DFT results

MnB4 (Pnnm, no. 58); SevenNet-0 (machine-learned potential); lowest optical phonon at the zone centre (negative if imaginary): 155.5 cm⁻¹
RuB (P-6m2), +2% biaxial strain in the (10-10) plane; HSE06 hybrid DFT; lowest optical phonon at the zone centre (negative if imaginary): 505.6 cm⁻¹
YCo3B2 (P6/mmm, no. 191), at 10 GPa; PET-OMat-S (machine-learned potential); lowest optical phonon at the zone centre (negative if imaginary): 168.7 cm⁻¹
Sc2CF2 (P-3m1); r2SCAN meta-GGA; lowest optical phonon at the zone centre (negative if imaginary): 183.6 cm⁻¹; mean lattice thermal conductivity at 300 K: 15.38 W/(m K); lattice thermal conductivity across the c axis at 300 K: 20.78 W/(m K); mean lattice thermal conductivity at 300 K with a single isotope of each element: 15.38 W/(m K)
Heusler Co2FeSn (Fm-3m, no. 225); r2SCAN meta-GGA; lowest optical phonon at the zone centre (negative if imaginary): 182.2 cm⁻¹
V2W (C2/m); SevenNet-l3i5 (machine-learned potential); lowest optical phonon at the zone centre (negative if imaginary): 94.62 cm⁻¹
TiRhAl2 (P4mm, no. 99); PET-OMat-S (machine-learned potential); lowest optical phonon at the zone centre (negative if imaginary): 166.1 cm⁻¹
Rb2AuF5 (P4/mmm); DFT (PBEsol); lowest optical phonon at the zone centre (negative if imaginary): -44.78 cm⁻¹
SrAg2Se2 (R-3m); SevenNet-0 (machine-learned potential); lowest optical phonon at the zone centre (negative if imaginary): 48.45 cm⁻¹
KMnSe2 (I-4m2, no. 119); HSE06 hybrid DFT (remark: doubtful: it relaxed to a cell whose proportions differ from the given one's by over 8%); lowest optical phonon at the zone centre (negative if imaginary): 66.05 cm⁻¹
La2LiCuZn4 (Amm2, no. 38); PET-MAD-S 1.6 (machine-learned potential); lowest optical phonon at the zone centre (negative if imaginary): 53.87 cm⁻¹
ordered Mg0.2Cd0.8Se (R3m, no. 160), +1.2% biaxial strain in the (0001) plane; DFT (PBEsol); lowest optical phonon at the zone centre (negative if imaginary): 24.63 cm⁻¹
Ca2Cd3Se4Te (Cm), +1.5% uniaxial strain along [100]; r2SCAN meta-GGA; lowest optical phonon at the zone centre (negative if imaginary): 32.24 cm⁻¹
Mg2Sc3Cu (P4/mmm, no. 123); MACE-MPA-0 (machine-learned potential); lowest optical phonon at the zone centre (negative if imaginary): 79.17 cm⁻¹
PbCd3Se2Te2 (Cm, no. 8), on the lattice of PbGe3Se2Te2; r2SCAN meta-GGA; lowest optical phonon at the zone centre (negative if imaginary): -30.15 cm⁻¹
Li3SbS4 (P-43m, no. 215); r2SCAN meta-GGA; lowest optical phonon at the zone centre (negative if imaginary): 126.2 cm⁻¹
InGa5Te3Se3 (Cm, no. 8), -2% uniaxial strain along [010]; rVV10; lowest optical phonon at the zone centre (negative if imaginary): 40.45 cm⁻¹
TiRh2Al (Fm-3m, no. 225); HSE06 hybrid DFT; lowest optical phonon at the zone centre (negative if imaginary): 154.4 cm⁻¹
Pd4PtAg4 (I4/mmm, no. 139), +2% uniaxial strain along [001]; PET-OMat-S (machine-learned potential); lowest optical phonon at the zone centre (negative if imaginary): 92.61 cm⁻¹
SrAl2S4 (I422, no. 97); r2SCAN meta-GGA; lowest optical phonon at the zone centre (negative if imaginary): 63.30 cm⁻¹
MoSTe (P-6m2, no. 187); HSE06+D3(BJ); lowest optical phonon at the zone centre (negative if imaginary): 41.68 cm⁻¹
ordered MgSn0.75Ge0.25P2 (P1, no. 1); PET-OMAD-S (machine-learned potential); lowest optical phonon at the zone centre (negative if imaginary): 59.59 cm⁻¹
Ga2Al2BP5 (R3m), +1.5% biaxial strain in the (10-10) plane, other dimensions held; r2SCAN meta-GGA; lowest optical phonon at the zone centre (negative if imaginary): 70.77 cm⁻¹
Mg2NbPd3 (P4/mmm, no. 123); HSE06 hybrid DFT; lowest optical phonon at the zone centre (negative if imaginary): 82.89 cm⁻¹